According to r²SCAN, the 12 O atoms (those within 4 Å of the defect) at an O vacancy (charge +2; the missing O was bonded to 4 In; nearest metals In at 2.1 Å, In at 2.4 Å, In at 2.6 Å, In at 3.1 Å and In at 3.1 Å) in amorphous indium zinc oxide with an atomic In:Zn ratio of 5:1 (remark: not checked against measurements; a learned potential made the glass; without the cell's charged background, about 0.2 eV higher per unit of positive charge) has a mean initial-state O 1s binding-energy shift (relative to the same atoms without the defect) of 0.30 eV.
At the r²SCAN level, the 16 O atoms (those within 4 Å of the defect) at an O vacancy holding one H (charge -1; as H on metal; the missing O was bonded to 4 Zn; nearest metals Zn at 1.8 Å, Zn at 1.8 Å, Zn at 2.0 Å, Zn at 2.2 Å and Ga at 3.1 Å) in amorphous gallium zinc oxide with an atomic Ga:Zn ratio of 1:2 (remark: not checked against measurements; a learned potential made the glass; it may ionize in a larger cell; metals trap two of the electrons, and in HSE06 such forms are almost never as stable as charge +1; without the cell's charged background, about 0.2 eV higher per unit of positive charge) shows a mean initial-state O 1s binding-energy shift (relative to the same atoms without the defect) of -0.14 eV.
At the r²SCAN level, the 11 non-hydroxyl O atoms (those within 4 Å of the defect) at interstitial H (charge +1; as a hydroxyl; nearest metals In at 2.5 Å, In at 2.6 Å, Zn at 2.7 Å, In at 2.8 Å and Zn at 2.9 Å) in amorphous indium zinc oxide with an atomic In:Zn ratio of 2:1 (remark: not checked against measurements; a learned potential made the glass; without the cell's charged background, about 0.2 eV higher per unit of positive charge) shows a mean initial-state O 1s binding-energy shift (relative to the same atoms without the defect) of 0.03 eV.
At the r²SCAN level, the 12 non-hydroxyl O atoms (those within 4 Å of the defect) at interstitial H (charge +1; as a hydroxyl; nearest metals In at 2.4 Å, Zn at 2.6 Å, In at 2.6 Å, In at 2.9 Å and Ga at 3.0 Å) in a-In–Ga–Zn–O with cation ratio In:Ga:Zn = 3:1:1 (remark: not checked against measurements; a learned potential made the glass; without the cell's charged background, about 0.2 eV higher per unit of positive charge) shows a mean initial-state O 1s binding-energy shift (relative to the same atoms without the defect) of 0.09 eV.
According to r²SCAN, the 13 O atoms (those within 4 Å of the defect) at interstitial H (charge -1; as H on metal; nearest metals Zn at 1.6 Å, Ga at 1.8 Å, Ga at 2.9 Å, Zn at 3.1 Å and Zn at 3.2 Å) in amorphous Ga-Zn oxide (Ga:Zn = 2:1) (remark: not checked against measurements; a learned potential made the glass; usually not the lowest form at this charge; without the cell's charged background, about 0.2 eV higher per unit of positive charge) has a mean initial-state O 1s binding-energy shift (relative to the same atoms without the defect) of -0.10 eV.
At the r²SCAN level, the 11 non-hydroxyl O atoms (those within 4 Å of the defect) at interstitial H (charge -1; as a hydroxyl; nearest metals Ga at 2.5 Å, In at 2.7 Å, In at 2.8 Å, In at 3.0 Å and In at 3.1 Å) in amorphous In-Ga oxide (In:Ga = 2:1) (remark: not checked against measurements; a learned potential made the glass; it may ionize in a larger cell; metals trap two of the electrons, and in HSE06 such forms are almost never as stable as charge +1; includes a lasting rearrangement of the glass; without the cell's charged background, about 0.2 eV higher per unit of positive charge) shows a mean initial-state O 1s binding-energy shift (relative to the same atoms without the defect) of -0.20 eV.
According to r²SCAN, the 17 O atoms (those within 4 Å of the defect) at an O vacancy with one H 2.1 Å away (charge -1; as H on metal; the missing O was bonded to 3 In; the metals nearest to the vacant site are In at 1.6 Å, In at 1.8 Å, In at 2.1 Å, In at 3.6 Å and In at 3.8 Å) in amorphous In2O3 (remark: not checked against measurements; a learned potential made the glass; it may ionize in a larger cell; metals trap two of the electrons, and in HSE06 such forms are almost never as stable as charge +1; without the cell's charged background, about 0.2 eV higher per unit of positive charge) has a mean initial-state O 1s binding-energy shift (relative to the same atoms without the defect) of -0.07 eV.
According to r²SCAN, the 12 O atoms (those within 4 Å of the defect) at an O vacancy (charge +2; the missing O was bonded to 3 Ga; nearest metals Ga at 2.1 Å, Ga at 2.2 Å, Ga at 3.0 Å, Ga at 3.1 Å and Ga at 3.3 Å) in amorphous Ga2O3 (remark: not checked against measurements; a learned potential made the glass; without the cell's charged background, about 0.2 eV higher per unit of positive charge) has a mean initial-state O 1s binding-energy shift (relative to the same atoms without the defect) of 0.46 eV.
According to r²SCAN, the 11 non-hydroxyl O atoms (those within 4 Å of the defect) at interstitial H (charge +1; as a hydroxyl; nearest metals In at 2.7 Å, In at 2.8 Å, Zn at 2.9 Å, Zn at 2.9 Å and Ga at 3.1 Å) in a-In–Ga–Zn–O with cation ratio In:Ga:Zn = 1:1:2 (remark: not checked against measurements; a learned potential made the glass; without the cell's charged background, about 0.2 eV higher per unit of positive charge) has a mean initial-state O 1s binding-energy shift (relative to the same atoms without the defect) of -0.04 eV.
According to r²SCAN, the 10 non-hydroxyl O atoms (those within 4 Å of the defect) at interstitial H (charge -1; as a hydroxyl; nearest metals Zn at 2.4 Å, Zn at 2.5 Å, Ga at 2.6 Å, Ga at 2.8 Å and Zn at 3.0 Å) in amorphous Ga-Zn oxide (Ga:Zn = 1:1) (remark: not checked against measurements; a learned potential made the glass; metals trap two of the electrons; includes a lasting rearrangement of the glass; without the cell's charged background, about 0.2 eV higher per unit of positive charge) has a mean initial-state O 1s binding-energy shift (relative to the same atoms without the defect) of -0.20 eV.
According to r²SCAN, the 15 O atoms (those within 4 Å of the defect) at an O vacancy holding one H (charge -1; as H on metal; the missing O was bonded to 3 Ga; nearest metals Ga at 1.6 Å, In at 2.2 Å, Ga at 2.3 Å, Ga at 2.9 Å and Ga at 3.4 Å) in amorphous indium gallium oxide with an atomic In:Ga ratio of 1:2 (remark: not checked against measurements; a learned potential made the glass; metals trap two of the electrons, and in HSE06 such forms are almost never as stable as charge +1; without the cell's charged background, about 0.2 eV higher per unit of positive charge) has a mean initial-state O 1s binding-energy shift (relative to the same atoms without the defect) of -0.22 eV.
According to r²SCAN, the 13 O atoms (those within 4 Å of the defect) at an O vacancy (charge 0; the missing O was bonded to 3 Ga; nearest metals Ga at 1.5 Å, Ga at 1.8 Å, Ga at 2.4 Å, Ga at 2.9 Å and In at 3.6 Å) in amorphous indium gallium oxide with an atomic In:Ga ratio of 1:5 (remark: not checked against measurements; a learned potential made the glass) has a mean initial-state O 1s binding-energy shift (relative to the same atoms without the defect) of 0.02 eV.
At the r²SCAN level, the 12 O atoms (those within 4 Å of the defect) at an O vacancy (charge 0; the missing O was bonded to 3 In and 1 Zn; nearest metals Zn at 1.6 Å, In at 2.1 Å, In at 2.3 Å, In at 2.8 Å and In at 2.9 Å) in amorphous In-Ga-Zn oxide (In:Ga:Zn = 5:1:6) (remark: not checked against measurements; a learned potential made the glass) shows a mean initial-state O 1s binding-energy shift (relative to the same atoms without the defect) of 0.03 eV.
According to r²SCAN, the 14 non-hydroxyl O atoms (those within 4 Å of the defect) at interstitial H (charge +1; as a hydroxyl; nearest metals Ga at 2.3 Å, Ga at 2.5 Å, In at 2.7 Å, In at 2.8 Å and Ga at 3.3 Å) in amorphous In-Ga oxide (In:Ga = 1:1) (remark: not checked against measurements; a learned potential made the glass; includes a lasting rearrangement of the glass; without the cell's charged background, about 0.2 eV higher per unit of positive charge) has a mean initial-state O 1s binding-energy shift (relative to the same atoms without the defect) of 0.11 eV.
According to r²SCAN, the 10 non-hydroxyl O atoms (those within 4 Å of the defect) at interstitial H (charge +1; as a hydroxyl; nearest metals In at 2.8 Å, Zn at 2.8 Å, In at 2.9 Å, Ga at 3.4 Å and In at 3.7 Å) in a-In–Ga–Zn–O with cation ratio In:Ga:Zn = 10:1:1 (remark: not checked against measurements; a learned potential made the glass; includes a lasting rearrangement of the glass; without the cell's charged background, about 0.2 eV higher per unit of positive charge) has a mean initial-state O 1s binding-energy shift (relative to the same atoms without the defect) of 0.03 eV.
According to PBEsol on r2SCAN geometries, the model's 5 O atoms bonded to three Zr and one Pt in the amorphous ZrO2 in a stack of amorphous ZrO2 between Pt(111) electrodes (remark: atoms' shifts narrowly missed their lab check; one small model of the interface; the shift's zero is unsure by a few tenths of an eV) has a mean initial-state O 1s binding-energy shift (relative to the mean line 3 to 5.5 Å from the metal in the amorphous ZrO2) of 0.93 eV, a lowest initial-state O 1s binding-energy shift (relative to the mean line 3 to 5.5 Å from the metal in the amorphous ZrO2) of 0.79 eV and a highest initial-state O 1s binding-energy shift (relative to the mean line 3 to 5.5 Å from the metal in the amorphous ZrO2) of 1.07 eV.